compound & symmetry & case & method & remark & result \\
\hline
barium strontium bismuth oxide (Ba2Sr4Bi3O2) & I4/mmm & (101) surface, d_slab = 9.9 Å & PBEsol & - & work function Φ 2.84 eV \\
Ag4Cu intermetallic & C2/m & neutral nitrogen in an interstitial position (N_i), Cu-rich environment, 30 atoms per supercell & r2SCAN+D4 & - & defect formation enthalpy ΔHf 2.22 eV \\
zincblende Si0.5Ge0.5 & - & niobium on the silicon site (Nb_Si), 1 out of 27 & r2SCAN+rVV10 & - & total magnetic moment per cell 1 μ_B; largest on-site spin moment 0.676 μ_B \\
cesium copper fluoride (CsCuF3) & P4/mbm & (101) surface, d_slab = 11.7 Å & vdW-DF-cx & - & average DOS within approximately ±0.2 eV of the Fermi level 0.294 states/eV per atom; largest on-site spin moment 0.002 μ_B \\
lead tin selenide (Pb5Sn2Se7) & C2/m & nitrogen on the selenium site (N_Se) (site 4 of 4), 1 out of 14 & PET-MAD-S 1.6 (machine-learned potential) & - & substitutional energy 3.16 eV \\
zirconium silver selenide (Zr2AgSe4) & I41/amd & hafnium on the zirconium site (Hf_Zr), 1 out of 8 & PBEsol & - & average DOS within approximately ±0.4 eV of the Fermi level 0.422 states/eV per atom \\
Mg4AgAu5InHg & P2/m & - & r2SCAN & - & ρ_calc 11.40 g/cm3; mean nearest-neighbour distance 2.778 Å; cell length a 5.776 Å; length of lattice vector b 4.701 Å; c-axis lattice parameter 8.077 Å; β angle of the conventional unit cell 90.47 ° \\
calcium nickel antimonide (CaNi4Sb2) & I4/mcm & - & SevenNet-l3i5 (machine-learned potential) & without LO-TO splitting & top zone-centre optical mode 253 cm-1 \\